First-principles data

a mean-field microkinetic model on optB88-vdW//rev-vdW-DF2 (worse than guessing on published processes) predicts that the CpMo(CO)3H/CH₃CH₂I/H₂ thermal ALD process for Mo on Mo(110) (doses: 10 Pa for 2 s then 100 Pa for 10 s then 100 Pa for 10 s, with 5 s purges) (remark: this model missed its lab check; the model has no sink for the precursor's carbon, so any that stays limits growth; no growth of Mo, with solid C favoured; that may be false, as this functional puts deposition too far uphill) has a net growth per cycle of molybdenum at a deposition temperature of 300 °C of 0.00 atoms/nm² and a net growth per cycle of molybdenum at a deposition temperature of 400 °C of 0.0069 atoms/nm².
a mean-field microkinetic model on rev-vdW-DF2 (worse than guessing on published processes) predicts that thermal ALD of MoSi₂ on the Si-terminated (112) face of MoSi₂ in its tetragonal structure (MoCl₅ pulse, then SiCl₄ pulse, then H₂ pulse) (doses: 10 Pa for 2 s then 100 Pa for 10 s then 100 Pa for 10 s, with 5 s purges) (remark: this model missed its lab check; some by-products' volatility is assumed; saturation is unsure, as dense layers rebuild the surface; etching; that may be false, as this functional puts deposition too far uphill; the amount may depend on the film's assumed reach) has a net growth per cycle of molybdenum at a deposition temperature of 200 °C of -2.6 atoms/nm², a net growth per cycle of silicon at a deposition temperature of 200 °C of -5.2 atoms/nm², a net growth per cycle of molybdenum at a deposition temperature of 300 °C of -5.0 atoms/nm², a net growth per cycle of silicon at a deposition temperature of 300 °C of -10 atoms/nm², a net growth per cycle of molybdenum at a deposition temperature of 400 °C of -5.0 atoms/nm² and a net growth per cycle of silicon at a deposition temperature of 400 °C of -10 atoms/nm².
a mean-field microkinetic model on rev-vdW-DF2 (worse than guessing on published processes) gives thermal ALD of Mo3Si on Si-terminated Mo3Si(110) from MoO2Cl2, then SiH2I2 (doses: 10 Pa for 2 s then 100 Pa for 10 s, with 5 s purges) (remark: this model missed its lab check; some by-products' volatility is assumed; saturation is unsure, as dense layers rebuild the surface; no growth of Mo3Si, with solid SiO2 favoured; that may be false, as this functional puts deposition too far uphill; not yet steady) a net growth per cycle of molybdenum at a deposition temperature of 100 °C of 0.0099 atoms/nm² and a net growth per cycle of silicon at a deposition temperature of 100 °C of 0.020 atoms/nm².